DFT results

| Formula | System | Method | Remark | Result |
|---|---|---|---|---|
| amorphous oxide with a metal composition of In:Ga:Zn = 2:3:1 | O atom (bonded to 2 In and 1 Ga; 3.97 Å from the defect) at interstitial H (charge -1; as a hydroxyl; nearest metals Zn at 2.5 Å, Ga at 2.6 Å, In at 2.8 Å, In at 2.9 Å and In at 3.0 Å) | r2SCAN | such values missed their lab check; a learned potential made the glass; metals trap two of the electrons, and in HSE06 such forms are almost never as stable as charge +1; includes a lasting rearrangement of the glass; the sign means little, as η is near 1 | oxygen-17 quadrupolar coupling C_Q -3.73 MHz; ηQ 0.91 |
| amorphous oxide with a metal composition of In:Ga:Zn = 3:1:2 | O atom (bonded to 3 In and 1 Ga; 3.38 Å from the defect) at an O vacancy holding one H (charge -1; as H on metal; the missing O was bonded to 2 In, 1 Ga and 1 Zn; nearest metals Zn at 1.9 Å, Ga at 2.0 Å, In at 2.1 Å, In at 2.4 Å and Ga at 3.4 Å) | LAK on r2SCAN geometries | such values missed their lab check; a learned potential made the glass; it may ionize in a larger cell; metals trap two of the electrons, and in HSE06 such forms are almost never as stable as charge +1 | oxygen-17 quadrupolar coupling C_Q -2.89 MHz |
| low-density non-crystalline InGaZnO₄ (mass density 5.24 g/cm³) | O atom (bonded to 2 Ga and 1 Zn at 1.81 to 2.05 Å), non-defective cell, melt-quench realization 3 | r2SCAN with semicore states | such values missed their lab check; a learned potential made the glass | oxygen-17 quadrupolar coupling C_Q 5.49 MHz |
| amorphous oxide with a metal composition of In:Ga:Zn = 2:1:1 | O atom (bonded to 2 In and 1 Ga; 2.64 Å from the defect) at an O vacancy (charge 0; the missing O was bonded to 3 In and 1 Zn; nearest metals In at 1.8 Å, In at 2.0 Å, Zn at 2.1 Å, In at 2.6 Å and Ga at 3.3 Å) | LAK on r2SCAN geometries | such values missed their lab check; a learned potential made the glass | oxygen-17 quadrupolar coupling C_Q 6.18 MHz |
| amorphous In-Zn-O with In:Zn = 5:1 | O atom (bonded to 4 In at 2.15 to 2.31 Å) (the higher in coupling of 2 such), non-defective cell, melt-quench realization 1 | LAK on r2SCAN geometries | such values missed their lab check; a learned potential made the glass | oxygen-17 quadrupolar coupling C_Q 2.63 MHz |
| amorphous In-Ga-Zn oxide (In:Ga:Zn = 1:3:6) | O atom (bonded to 2 Ga and 1 Zn; 3.11 Å from the defect) at interstitial H (charge -1; as a hydroxyl; nearest metals Zn at 2.5 Å, Zn at 2.6 Å, In at 2.7 Å, Ga at 3.0 Å and Zn at 3.0 Å) | HSE06 on r2SCAN geometries | such values missed their lab check; a learned potential made the glass; it may ionize in a larger cell; metals trap two of the electrons, and in HSE06 such forms are almost never as stable as charge +1; includes a lasting rearrangement of the glass | oxygen-17 quadrupolar coupling C_Q 5.81 MHz |
| amorphous In-Ga-Zn oxide (In:Ga:Zn = 2:2:1) | O atom (neighbours In at 2.12 Å (which has 5 O), In at 2.15 Å (5 O), In at 2.27 Å (6 O), In at 2.40 Å (5 O); 2.55 Å from the defect) at interstitial H (charge -1; as H on metal; nearest metals In at 1.9 Å, In at 2.0 Å, In at 2.8 Å, In at 3.1 Å and In at 3.4 Å) | LAK on r2SCAN geometries | such values missed their lab check; a learned potential made the glass; usually not the lowest form at this charge | oxygen-17 quadrupolar coupling C_Q 2.06 MHz; ηQ 0.87 |
| amorphous In-Ga-Zn oxide (In:Ga:Zn = 4:1:1) | O atom (bonded to 3 In; 3.11 Å from the defect) at an O vacancy (charge 0; the missing O was bonded to 3 In and 1 Zn; nearest metals Zn at 1.9 Å, In at 2.0 Å, In at 2.1 Å, In at 2.3 Å and In at 3.7 Å) | LAK on r2SCAN geometries | such values missed their lab check; a learned potential made the glass; it may ionize in a larger cell | oxygen-17 quadrupolar coupling C_Q 4.40 MHz |